Q: What does PET-OMAD-S (machine-learned potential) give for a neutral Cu-on-Al antisite (next to 9 Al and 3 Cu) in TiCuAl2 (space group P1) (36-atom cell, from the pure elements)?
A: The E_form is -0.03 eV.

Task: estimate the PBEsol result for a vanadium atom occupying a Sc lattice site in Sc2TiSnN (space group P4/mmm, No. 123) (1 in 12).
Answer: density of states N(E) averaged over approximately EF ± 0.4 eV 0.828 states/eV per atom, net μ_spin per cell 0.022 μ_B and largest local magnetic moment (spin contribution) 0.952 μ_B

Q: What does HSE06 give for Va_N× (next to 4 Mo and 2 Ti) in Ti2Mo2N3 (space group I4/mmm, No. 139) (35-atom cell)?
A: The density of states N(E) averaged over approximately EF ± 0.4 eV is 0.370 states/eV per atom.

Task: estimate the r2SCAN result for CaAl2O4 (010) (space group P2_1/m, No. 11) (9.4 Å film).
Answer: specific surface energy 1.11 J/m²

Task: estimate the PBEsol result for Ca4SnP (space group P4/mmm, No. 123).
Answer: heat of formation -0.77 eV/atom

Q: What does LDA give for Ti2TaVO8 (space group Imm2, No. 44)?
A: The net magnetic moment μ is 0.16 μ_B/atom.

Q: What does BLYP give for Y_Sr in orthorhombic SrSnO3 (space group Pnma, No. 62) (1 in 8) (remark: doubtful: it includes the strain energy of another functional's geometry)?
A: The substitutional energy is -1.61 eV.

Q: What does HSE06 give for K2AgVS4 (010) (space group Fddd, No. 70) (6.4 Å film)?
A: The calculated direct band gap is 2.400 eV.

Task: estimate the MACE-MPA-0 (machine-learned potential) result for Mg8CuAuO10 (space group P4/m).
Answer: maximum zone-centre phonon frequency ω_max of the modelled cell 525.5 1/cm

Task: estimate the r2SCAN result for Co2V2O7 (space group C2/m, No. 12).
Answer: net magnetic moment μ 0.55 μ_B/atom

Task: estimate the r2SCAN result for Zr2N (110) (space group I4_1/amd, No. 141) (7.9 Å film).
Answer: specific surface energy 2.41 J/m²

Q: What does r2SCAN give for Va_Nb× (13-fold site) in Nb5S2 (space group P-1, No. 2) (28-atom cell, Nb-rich)?
A: The E_form is 1.38 eV.

Q: What does HSE06 give for KNaMoO2F4 (100) (space group P4/nmm, No. 129) (6.0 Å film)?
A: The calculated energy gap is 4.22 eV.

Task: estimate the HSE06 result for the (110) surface of Pb2CdSnTe4 (space group P4mm) (6.3 Å film).
Answer: calculated direct band gap 1.037 eV

Task: estimate the r2SCAN result for Mg substituting for In (site 4 of 5) in In5GaP2Sb4 (space group Pmm2) (1 in 10).
Answer: a 4.348 Å, b-axis length 4.406 Å, unit-cell parameter c 19.16 Å, average distance from the dopant site to its 4 nearest neighbors 2.771 Å and change in average atomic volume -0.657 %

Task: estimate the r2SCAN-L result for W substituting for Nb in Nb2Pd9Bi (space group P4/mmm) (1 in 4).
Answer: density of states N(E) averaged over approximately EF ± 0.4 eV 0.812 states/eV per atom

Task: estimate the MS-PBEl result for Tl_In in La3In4Ge (space group I4/mcm, No. 140) (1 in 16) (remark: doubtful: the cells may differ in a second way, such as a distortion that only some of them made, so their differences needn't come from the stated change).
Answer: density of states N(E) averaged over approximately EF ± 0.4 eV 0.612 states/eV per atom

Task: estimate the PBEsol+D3(BJ) result for S substituting for Se in AgCuIn2Se4 (space group I-42m) (1 in 16) (remark: doubtful: it includes the strain energy of another functional's geometry).
Answer: substitutional energy -0.37 eV

Task: estimate the LDA result for AgIBr2 (100) (space group C2/m, No. 12) (11.0 Å film).
Answer: conduction band minimum below the vacuum level 5.45 eV

Task: estimate the HSE06 result for the (10-10) surface of Pd6Ge2Sb (space group P-62m) (6.2 Å film) (remark: doubtful: it includes the strain energy of another functional's geometry).
Answer: specific surface energy 1.33 J/m²

Task: estimate the TPSSh result for P_Si (site 8 of 10) in SnGeSi10 (space group Pmm2, No. 25) (1 in 20) (remark: doubtful).
Answer: net μ_spin per cell 0.249 μ_B and largest local magnetic moment (spin contribution) 0.004 μ_B

Q: What does PBEsol+DMFT give for ScZrRuCo (space group P4mm, No. 99)?
A: The largest long-lived d-shell local moment in the paramagnetic state is 0.270 μ_B and the largest instantaneous d-shell magnetic moment is 1.462 μ_B.

Task: estimate the r2SCAN+D3(BJ) result for N substituting for S in Nb3S (space group C2) (1 in 8).
Answer: substitutional energy 1.67 eV

Task: estimate the TM result for La2PtSi2 (010) (space group C2/m, No. 12) (6.4 Å film) (remark: doubtful: it includes the strain energy of another functional's geometry).
Answer: specific surface energy 1.54 J/m²

Task: estimate the HSE06 result for Ag3ZnIn3 (0001) (space group P6_3/mmc, No. 194) (8.9 Å film) (remark: doubtful: it includes the strain energy of another functional's geometry).
Answer: specific surface energy 0.68 J/m²

Task: estimate the r2SCAN result for VMnRuCo (110) (space group F-43m, No. 216) (6.2 Å film) (remark: doubtful).
Answer: mean NN distance 2.480 Å, z_max − z_min of the slab's atomic positions 4.599 Å and minimum atomic pair distance r_min 2.423 Å

Task: estimate the r2SCAN+D3(BJ) result for SbS2 (space group C2/m, No. 12).
Answer: average volume per atom 23.2 Å³/atom

Task: estimate the PET-OMat-S (machine-learned potential) result for Nb4W3C3N4 (space group P3m1, No. 156).
Answer: Voigt–Reuss–Hill shear modulus 208.7 GPa, isotropic Young's modulus in the Voigt–Reuss–Hill (VRH) scheme 517.2 GPa, elastic modulus C11 602.7 GPa, elastic modulus C12 194.3 GPa, elastic modulus C13 160.8 GPa and elastic modulus C33 744.0 GPa

Q: What does HSE06 give for Ru_Fe in Y2NbFeSi2 (space group P-4m2, No. 115) (1 in 4)?
A: The substitutional energy is -0.65 eV.

Task: estimate the PET-OMat-S (machine-learned potential) result for the (10-10) surface of HfN (space group P63/mmc) (5.4 Å film).
Answer: specific surface energy 1.46 J/m²

Q: What does HSEsol give for the (001) surface of Hf2CrN3 (space group Immm) (13.8 Å film)?
A: The calculated energy gap is 0.00 eV.

Task: estimate the r2SCAN+D3(BJ)-ATM result for Mg3YZn3 (0001) (space group P6_3/m, No. 176) (4.5 Å film).
Answer: specific surface energy 1.06 J/m²